DFT results

HSE run on rhombohedral Cs2ScV3F12 (R-3m) finished: maximum magnitude of the atomic-sphere moment μ(V) = 2.03 Bohr magnetons
r²SCAN run on orthorhombic WIr5 (Cmmm) finished: stiffness coefficient c11 = 601 GPa, stiffness coefficient c12 = 264 GPa, stiffness coefficient c13 = 249 GPa, stiffness coefficient c22 = 596 GPa, stiffness coefficient c23 = 241 GPa, stiffness coefficient c33 = 603 GPa